Computed values

compound, space group, system, functional, remark, electron effective mass [m_e]
monoclinic scandium gallium nitride Sc₅GaN₆, C2/m, "(001) biaxial strain, ε = +3%", r²SCAN, doubtful, 0.34
YTaN2O, Ima2, -, HLE17, -, 0.49
trigonal CuRbGeF₆, P312, -, HSE, -, 0.61
triclinic C₂₂H₁₅Cl₂O₆P, P1, -, MGGAC, doubtful, 4.61
tetragonal WNiSr₂O₆, -, -2% [001] uniaxial strain, mBJ, -, 2.38
cubic AgBC₄N₄, P-43m, -, rMGGAC, -, 2.51
orthorhombic CdP₂, -, "(100) biaxial strain, ε = -1%", GLLB-SC, -, 0.53
monoclinic PtSeBr, C2/m, -, r²SCAN+rVV10, -, 0.47